Calculated properties

| Crystal | Symmetry | System | Theory | Remark | Result |
|---|---|---|---|---|---|
| gaseous S2Cl2⁻ | - | doublet, anion of: disulfur dichloride | ωB97X-D3(BJ) | - | harmonic frequency ω_1 (of 6 modes, lowest first) 32 cm⁻¹; harmonic frequency ω_2 (of 6 modes, lowest first) 74 cm⁻¹; harmonic frequency ω_3 (of 6 modes, lowest first) 176 cm⁻¹; harmonic frequency ω_4 (of 6 modes, lowest first) 214 cm⁻¹; harmonic frequency ω_5 (of 6 modes, lowest first) 403 cm⁻¹; harmonic frequency ω_6 (of 6 modes, lowest first) 596 cm⁻¹ |
| diamond-cubic Ge | Fd-3m | Si on Ge's site, at the measured lattice, charge 0, Td symmetry, local vibrational mode: the only one, 3-fold degenerate | PBEsol | - | harmonic vibrational frequency (64-site supercell, single k-point) 378 cm⁻¹ |
| gaseous OsOF2⁻ | - | doublet, anion of: difluorooxoosmium | ωB97X-D3(BJ) | - | harmonic frequency ω_1 (of 6 modes, lowest first) 94 cm⁻¹; harmonic frequency ω_2 (of 6 modes, lowest first) 132 cm⁻¹; harmonic frequency ω_3 (of 6 modes, lowest first) 287 cm⁻¹; harmonic frequency ω_4 (of 6 modes, lowest first) 488 cm⁻¹; harmonic frequency ω_5 (of 6 modes, lowest first) 590 cm⁻¹; harmonic frequency ω_6 (of 6 modes, lowest first) 1025 cm⁻¹ |
| baddeleyite-type hafnium oxide | - | F(i)-H(i), charge +1, C1 symmetry, local vibrational mode: the highest of 3, mainly a stretch of O-H | PBEsol at r²SCAN's lattice | - | harmonic wavenumber 3318 cm⁻¹ |
| fluorinated monoclinic ZrO2(-111), with 18.0 F per nm² | - | band of the Zr-F stretch of F bonded to two Zr (mixed with the antisymmetric Zr-F stretch of F bonded to three Zr; skeletal bend at Zr bonded to five F and three O; 6 modes per cell), simulation cell of 1.3 nm² | r²SCAN+rVV10 | such values missed their lab check in r2SCAN+rVV10; less sure, as it couples to atoms that were held | harmonic vibrational frequency (intensity-weighted average) 538 cm⁻¹ |
| corundum (alumina) | - | C(O)-H(i), charge -1, C1 symmetry, local vibrational mode: the 2nd highest of 4, a bend or wag of H across its bond to C | r2SCAN | - | harmonic wavenumber 1164 cm⁻¹ |
| bare ruthenium (0001) substrate | - | band of the Al-Cl stretch of Cl bonded to Al and Ru (one mode per cell) at the reacting site after the step AlCl3 → AlCl2* + Cl*, simulation cell of 1.0 nm² | rev-vdW-DF2 | such values missed their lab check in r2SCAN+rVV10; the product may have lower forms | harmonic wavenumber 336 cm⁻¹ |
| amorphous SiO2 with 4.1 OH per nm² | - | band of the C-H stretch of CH2 bonded to C and N (the lower in wavenumber of 2 such; one mode per cell) at the reacting site after the step O-H* + O-Hf(NEtMe)3* → (O)2Hf(NEtMe)2* + HNEtMe (earlier: Hf(NEtMe)4 binds at O-H and loses NEtMe as HNEtMe), 1.5 nm² cell | PBEsol | such values missed their lab check in r2SCAN+rVV10; one small patch, and a learned potential made the glass; the product may have lower forms | harmonic wavenumber 2872 cm⁻¹ |
| silicon (Si) | - | Bi(Si)-N(i), charge 0, Cs symmetry, local vibrational mode: the 2nd highest of 3 | PBEsol at r²SCAN's lattice | - | harmonic vibrational frequency (64-site supercell, single k-point) 684 cm⁻¹ |
| fluorinated β-Ga2O3(010), with 2.9 terminal F and 8.7 bridging F per nm² | - | band of the antisymmetric Ga-F stretch of F bonded to two Ga (mixed with the skeletal bend at Ga bonded to two F and three O; 4 modes per cell), 1.4 nm² cell | PBEsol | such values missed their lab check in r2SCAN+rVV10 | harmonic vibrational frequency (intensity-weighted average) 529 cm⁻¹ |
| 4H-silicon carbide | P6_3mc | Be(Si)-H(i), 4H polytype, charge -1, nearly C3v symmetry, local vibrational mode: the highest of 4, mainly a stretch of C-H | HSE06 at r²SCAN's lattice | rough, as the stretch pulls hard on its neighbours | harmonic wavenumber 3355 cm⁻¹ |
| gaseous P(O)H⁻ | - | doublet, anion of: hydridooxophosphorus | ωB97X-D3(BJ) | - | harmonic frequency ω_1 (of 3 modes, lowest first) 949 cm⁻¹; harmonic frequency ω_2 (of 3 modes, lowest first) 1051 cm⁻¹; harmonic frequency ω_3 (of 3 modes, lowest first) 2001 cm⁻¹ |
| gaseous Cu(OH) | - | name: hydroxocopper | ωB97X-D3(BJ) | - | harmonic frequency ω_1 (of 3 modes, lowest first) 613 cm⁻¹; harmonic frequency ω_2 (of 3 modes, lowest first) 756 cm⁻¹; harmonic frequency ω_3 (of 3 modes, lowest first) 3876 cm⁻¹ |
| cubic indium oxide | - | C(O)-C(O), charge +4, C1 symmetry, local vibrational mode: the 3rd highest of 6 found about its light atoms | RPBE at r²SCAN's lattice | its lab check passed, but had no case like this; further local modes may be missing | harmonic wavenumber 961 cm⁻¹ |
| GaN(0001) with three OH and one H2O per four surface Ga atoms (one adsorbate on each) | - | band of the torsion of OH bonded to Ga (mixed with the Ga-O stretch of OH2 bonded to Ga; the 3rd highest in wavenumber of 4 such; 2 modes per cell), simulation cell of 1.0 nm² | rev-vdW-DF2 | the slab has an unscreened polarization field | harmonic vibrational frequency (intensity-weighted average) 449 cm⁻¹ |
| AlN(10-10) with NH2 and H coadsorbed one per site on all first-layer Al and N atoms respectively | - | band of the Al-N stretch of NH bonded to Al and Hf (mixed with the motion of the slab's own bonds; one mode per cell) at the reacting site after the step N-H* + Hf(NMe2)4 → N-Hf(NMe2)3* + HNMe2, simulation cell of 0.9 nm² | r²SCAN+rVV10 | noisy force constants; the product may have lower forms | harmonic wavenumber 817 cm⁻¹ |